Calculated properties

compound	symmetry	method	result
CuPt	Pmma, no. 51	r²SCAN	electronic DOS in a window of about ±0.2 eV centered on the Fermi energy 0.790 states/eV per atom; ⟨v$_F$⟩ 3.584 10⁵ m/s
Ga$_2$CuIr$_2$CoTi$_2$	P$\bar{4}$m2, no. 115	LDA	electronic DOS in a window of about ±0.2 eV centered on the Fermi energy 0.677 states/eV per atom; spin polarization P close to the Fermi level 17.73 %; largest atomic spin magnetic moment 0.949 μ_B